Calculated properties

## VPtSi [P6_3/mmc, #194], under biaxial strain of +1.5% in the (0001) plane
PBEsol results
density of states within about 0.2 eV of the Fermi energy: 1.018 states/eV per atom
spin polarization near the Fermi level: 8.41 %
largest local magnetic moment (spin contribution): 0.375 μB
strain energy per atom: 8.182 meV per atom
mean in-plane stress σ∥ (positive = tensile): 6.244 GPa

## InBP2 [P3m1, #156], at the lattice parameters of GaBP2
r2SCAN results
density of states within about 0.2 eV of the Fermi energy: 0.101 states/eV per atom

## PbCdO3 [R32, #155], at the lattice parameters of CdSnO3
PBE results
remark: doubtful
density of states within about 0.2 eV of the Fermi energy: 0.066 states/eV per atom

## B1 AlAs
revTPSS results
density of states within about 0.2 eV of the Fermi energy: 0.373 states/eV per atom
mean magnitude of the group velocity on the Fermi surface: 7.418 10⁵ m/s

## CeB6 [Pm-3m]
PBEsol results
density of states within about 0.2 eV of the Fermi energy: 0.811 states/eV per atom
spin polarization near the Fermi level: 56.10 %
largest local magnetic moment (spin contribution): 0.487 μB
measured: ordered moment 0.7 μB (CaB6 type, for Ce, 1.3 K)

## fcc In
optB86b-vdW results
density of states within about 0.2 eV of the Fermi energy: 0.464 states/eV per atom
mean magnitude of the group velocity on the Fermi surface: 14.04 10⁵ m/s
C11: 39.78 GPa
C12: 39.64 GPa
C44: 10.00 GPa

## Cu2OSe [C2, #5]
LDA results
density of states within about 0.2 eV of the Fermi energy: 0.414 states/eV per atom
mean magnitude of the group velocity on the Fermi surface: 4.842 10⁵ m/s

## CrMnAs2 [P-3m1]
PBE results
density of states within about 0.2 eV of the Fermi energy: 0.631 states/eV per atom
mean magnitude of the group velocity on the Fermi surface: 3.598 10⁵ m/s
spin polarization near the Fermi level: 11.94 %
largest local magnetic moment (spin contribution): 2.758 μB

## CuZrSiAs [P4/nmm, #129], under biaxial strain of +2% in the (001) plane
PBE+SOC results
density of states within about 0.2 eV of the Fermi energy: 0.176 states/eV per atom

## Tl2PbGeTe2, isolated sheet, +2.4% uniaxial strain along the shortest lattice vector
PBEsol results
remark: doubtful
density of states within about 0.2 eV of the Fermi energy: 0.059 states/eV per atom

## Al4Cu3 [C2/m, #12]
r2SCAN results
density of states within about 0.2 eV of the Fermi energy: 0.331 states/eV per atom

## AgMn [Pm-3m, #221], at the lattice parameters of CdAg
PBEsol results
density of states within about 0.2 eV of the Fermi energy: 0.612 states/eV per atom
mean magnitude of the group velocity on the Fermi surface: 6.287 10⁵ m/s
spin polarization near the Fermi level: -42.54 %
Voigt–Reuss–Hill shear modulus: 23.83 GPa
VRH-averaged elastic modulus E: 62.07 GPa
C11: 63.57 GPa

## PdCo [P-6m2, #187], +2.4% axial strain along [11-20] at fixed cross-section
LDA results
density of states within about 0.2 eV of the Fermi energy: 1.094 states/eV per atom
mean magnitude of the group velocity on the Fermi surface: 3.126 10⁵ m/s
spin polarization near the Fermi level: -73.94 %
largest local magnetic moment (spin contribution): 1.907 μB
measured: unstrained PdCo (phase not stated): ordered moment 2 μB (for Co, neutron diffraction)

## AuInN2 [R-3m, #166]
vdW-DF-cx results
density of states within about 0.2 eV of the Fermi energy: 0.580 states/eV per atom
mean magnitude of the group velocity on the Fermi surface: 5.031 10⁵ m/s

## WTaCSi [R3m, #160], under biaxial strain of +1% in the (0001) plane
LDA results
density of states within about 0.2 eV of the Fermi energy: 0.735 states/eV per atom
mean magnitude of the group velocity on the Fermi surface: 4.083 10⁵ m/s

## Al2PdLi [Fm-3m, #225]
PBE results
density of states within about 0.2 eV of the Fermi energy: 0.226 states/eV per atom
mean magnitude of the group velocity on the Fermi surface: 10.71 10⁵ m/s